Calculations on substitutional Pd on the C site in 3C-SiC (defect charge of +2) with DFT-PBEsol (remark: from a small supercell, whose images affect the defect strongly) yield a d(Pd–Si) for the 4 closest Si atoms of 2.23 Å and a longitudinal force constant Φ<sub>L</sub>(Pd–Si) for the 4 Si atoms nearest to Pd of 13.3 eV/Å².